First-principles data

HSE06 gives cubic SrBa in Pm$\bar{3}$m, cubic a calculated band gap E$_g$ of 0.00 eV.

r²SCAN gives SrSnC in P4/nmm (on the lattice of SrSnN) a ρ$_{0λ}$ along c of 32.34 10⁻¹⁶ Ω m².

DD-r2SCANH gives Rb2AuCuSe2 in C2/m (+1% uniaxial strain along [100]) a calculated minimum direct band gap of 3.165 eV.

RS-DDH gives trigonal GaAl$_3$As$_4$ in P3m1, trigonal a calculated band gap E$_g$ of 1.85 eV. Experimentally, Ga0.25Al0.75As (alloy, F-43m) has a band gap of 2.0 eV (300 K, indirect, Schottky barrier photoresponse).

r²SCAN gives CdTi2Mo in P4/mmm an atomic volume of 17.2 Å3/atom.

r2SCAN+D4 predicts that Zn2SSe in I41/amd (at 2 GPa) has a N(E) within ~0.2 eV of E$_F$ of 0.189 states/eV per atom.

PBEsol predicts that orthorhombic ScGaAl$_2$N$_4$ in Pmm2, orthorhombic has a θ$_D$ from the mean sound velocity of 650.1 K.

HSE06 predicts that CdPb2Se3 in P-3m1 (on the lattice of MgPb2Se3) has a min. optical phonon freq. at Γ (imag. as negative) of 49.65 1/cm.